Computed values

butanal adsorbed on amorphous Al2O3 with 7.2 OH per nm², coverage 0.90 per nm², intact
functional: rev-vdW-DF2//r²SCAN+rVV10
remark: not checked against measurements; one small patch, and a learned potential made the glass; the surface is metastable, as it has a lower form
adsorption energy (negative if bound): -1.06 eV

WO2Cl2 adsorbed on the α-cristobalite SiO2 (101) surface (4.9 single silanols nm⁻²), coverage 0.61 per nm², intact
functional: ωB97M-V//r²SCAN+rVV10
remark: the same calculation in r2SCAN+rVV10 missed its lab check
adsorption energy (negative if bound): -0.90 eV

RuCpEt(CO)2 adsorbed on hydroxylated monoclinic HfO2(-111), with 2.3 terminal OH and 2.3 bridging OH per nm², coverage 0.76 per nm², intact
functional: rev-vdW-DF2//r²SCAN+rVV10
remark: not checked against measurements
adsorption energy (negative if bound): -0.94 eV

H2S adsorbed on zinc-blende ZnS(110), with one H2S for each top Zn, a third of them split into SH and H, coverage 0.82 per nm², intact
functional: rev-vdW-DF2//r²SCAN+rVV10
remark: not checked against measurements
adsorption energy (negative if bound): -0.27 eV

benzotriazole adsorbed on bare monoclinic ZrO2(-111), coverage 0.75 per nm², intact
functional: RPBE-D3//r²SCAN+rVV10
adsorption energy (negative if bound): -1.28 eV

ring species CH(SiCl3)CHCHCHCH adsorbed on TiSi(210) with Si as the outermost layer (b axis shortest, a axis longest)
functional: r²SCAN+rVV10//rev-vdW-DF2
remark: the same calculation in rev-vdW-DF2 missed its lab check
adsorption energy (negative if bound): -1.03 eV
formation energy (against HCl(g), SiH4(g), CH4(g) and H2(g)): 3.05 eV

SiMe3(NMe2) adsorbed on 4H-SiC(0001), with one H on each top Si atom, coverage 1.02 per nm², intact
functional: ωB97M-V//r²SCAN+rVV10
remark: not checked against measurements
adsorption energy (negative if bound): -0.53 eV

NH3/Si(100)-(2×1)-Cl (one Cl bonded to each dimer atom), coverage 0.85 per nm², intact
functional: RPA+rSE@PBEsol//r²SCAN+rVV10
remark: not checked against measurements
adsorption energy (negative if bound): -0.27 eV

ZnCl2 adsorbate on Ru(0001)
functional: r²SCAN+rVV10//rev-vdW-DF2
remark: the same calculation in rev-vdW-DF2 missed its lab check; some starts fell apart, so it may be short-lived
adsorption energy (negative if bound): -2.26 eV
formation energy (against Zn(s), HCl(g) and H2(g)): -2.99 eV

aniline adsorbed on diamond(100)-(2×1), with one H on each dimer atom, coverage 0.99 per nm², intact
functional: HSE06-D3//r²SCAN+rVV10
remark: not checked against measurements
adsorption energy (negative if bound): -0.52 eV

CH2CCH2 adsorbate on Co(0001)
functional: rev-vdW-DF2
remark: this method missed its lab check; the program warned about an electronic state
adsorption energy (negative if bound): -1.80 eV
formation energy (against CH4(g) and H2(g)): 2.90 eV

SiI3N(C(CH3)(NCH3))(CH3) on Ni/Si-terminated NiSi(111)
functional: optB88-vdW//rev-vdW-DF2
remark: the same calculation in rev-vdW-DF2 missed its lab check; a lower, chelated state may have been missed; some starts fell apart, so it may be short-lived
adsorption energy (negative if bound): -1.34 eV
formation energy (against CH4(g), NH3(g), SiH4(g), HI(g) and H2(g)): 0.35 eV

Al(CH3CH(CH3)O)I2 adspecies on (110)-oriented, aluminum-terminated gamma TiAl
functional: rev-vdW-DF2
remark: this method missed its lab check; some starts fell apart, so it may be short-lived
adsorption energy (negative if bound): -2.83 eV
formation energy (against Al(s), CH4(g), H2O(g), HI(g) and H2(g)): -3.33 eV

monomeric trimethylaluminum on bare W(110), coverage 0.88 per nm², intact
functional: rev-vdW-DF2
remark: the same calculation in r2SCAN+rVV10 missed its lab check; counts from the monomer, though the vapour can be largely dimers; at best metastable, as a reacted form is lower in r2SCAN+rVV10
adsorption energy (negative if bound): -1.88 eV

Cl* on clean GaAs(110), coverage 0.74 per nm²
functional: ωB97M-V//r²SCAN+rVV10
remark: the same calculation in r2SCAN+rVV10 missed its lab check
adsorption energy (negative if bound): -2.52 eV
adsorption energy (against half a free Cl2 molecule): -1.27 eV

Mo((CH3)3CN)2(N(CH3)2)2 adsorbed on Mo(110) precovered with 9.1 NH per nm², 1.75 nm² cell
functional: optB88-vdW//rev-vdW-DF2
remark: the same calculation in rev-vdW-DF2 missed its lab check on clean surfaces; it may split as it lands
adsorption energy (negative if bound): -1.37 eV

Ru(EtCp)2 adsorbed on β-Si3N4(0001) with 6.0 OH and 6.0 NH per nm², coverage 0.67 per nm², intact
functional: RPBE-D3//r²SCAN+rVV10
remark: not checked against measurements; the surface is metastable, as it has a lower form
adsorption energy (negative if bound): -0.77 eV

acetylacetone (enol) adsorbed on a free monolayer of WS2, coverage 0.72 per nm², intact
functional: r²SCAN+rVV10
remark: not checked against measurements
adsorption energy (negative if bound): -0.54 eV

C2H2 adsorbed on Si-terminated IrSi(011) (axes b < a < c)
functional: RPBE//rev-vdW-DF2
remark: the same calculation in rev-vdW-DF2 missed its lab check
adsorption energy (negative if bound): -1.58 eV
formation energy (against CH4(g) and H2(g)): 2.96 eV

MoOCl4 adsorbed on bare monoclinic WO3(001), coverage 0.92 per nm², intact
functional: HSE06-D3//r²SCAN+rVV10
remark: not checked against measurements
adsorption energy (negative if bound): -1.22 eV

SiHCl3 adsorbed on a free monolayer of MoS2, coverage 0.72 per nm², intact
functional: RPBE-D3//r²SCAN+rVV10
remark: not checked against measurements
adsorption energy (negative if bound): -0.40 eV

AlH2F adsorbate on Ir(111)
functional: r²SCAN+rVV10//rev-vdW-DF2
remark: the same calculation in rev-vdW-DF2 missed its lab check; a bond is so stretched that an adsorbate may be little more than its pieces
adsorption energy (negative if bound): -4.71 eV
formation energy (against Al(s), HF(g) and H2(g)): -5.03 eV

Co/Si-terminated CoSi(100) with adsorbed SiH2I2
functional: r²SCAN+rVV10//rev-vdW-DF2
remark: the same calculation in rev-vdW-DF2 missed its lab check; an adsorbate has partly split; some starts fell apart, so it may be short-lived; the slab's lower magnetic state isn't used
adsorption energy (negative if bound): -2.73 eV
formation energy (against HI(g), SiH4(g) and H2(g)): -4.14 eV

adsorbed Si3H8 on Sc–Si-terminated ScSi(010) (lattice constants ordered c < a < b)
functional: r²SCAN+rVV10//rev-vdW-DF2
remark: the same calculation in rev-vdW-DF2 missed its lab check; some starts fell apart, so it may be short-lived
adsorption energy (negative if bound): -2.36 eV
formation energy (against SiH4(g) and H2(g)): -2.18 eV

NH3 adsorption complex on Si0.5Ge0.5(100)-(2x1) at an chlorine coverage of one atom per dimer atom, coverage 0.82 per nm², intact
functional: ωB97M-V//r²SCAN+rVV10
remark: not checked against measurements; one random arrangement of the alloy
adsorption energy (negative if bound): -0.52 eV

thiophene adsorbed on hydroxylated anatase TiO2(001), with 4.7 terminal OH per nm², coverage 0.78 per nm², intact
functional: ωB97M-V//r²SCAN+rVV10
remark: not checked against measurements; the real surface's reconstruction is left out
adsorption energy (negative if bound): -0.59 eV

CF3COOH on the bare TiN(100) surface, coverage 0.86 per nm², intact
functional: r²SCAN+rVV10
remark: this method missed its lab check; at best metastable, as a reacted form is lower in r2SCAN+rVV10
adsorption energy (negative if bound): -1.86 eV

Al/Rh-terminated RhAl(110) with adsorbed CH3CHNCH3
functional: optB88-vdW//rev-vdW-DF2
remark: the same calculation in rev-vdW-DF2 missed its lab check
adsorption energy (negative if bound): -1.16 eV
formation energy (against CH4(g), NH3(g) and H2(g)): 2.25 eV

TiCl4 on the fluorinated (111) surface of bixbyite In2O3 carrying 3.4 bridging F atoms per nm², coverage 0.56 per nm², intact
functional: RPA@PBEsol//r²SCAN+rVV10
remark: not checked against measurements; a bond of the surface opens
adsorption energy (negative if bound): -1.86 eV

HF adsorbed on fluorinated MgO(111), with 13.1 bridging F per nm², coverage 1.09 per nm², intact
functional: r²SCAN+rVV10
remark: not checked against measurements
adsorption energy (negative if bound): -0.16 eV

NO adsorbed on Si-terminated CoSi2(111) precovered with 2.7 Co per nm², 1.12 nm² cell
functional: r²SCAN+rVV10//rev-vdW-DF2
remark: the same calculation in rev-vdW-DF2 missed its lab check on clean surfaces; may include the slab's own magnetism; the program warned about an electronic state
adsorption energy (negative if bound): -2.64 eV
change in adsorption energy from the clean surface (positive if weaker): -0.94 eV

C2H4 on the bare InP(110) surface, coverage 0.68 per nm², intact
functional: HSE06-D3//r²SCAN+rVV10
remark: the same calculation in r2SCAN+rVV10 missed its lab check
adsorption energy (negative if bound): -0.67 eV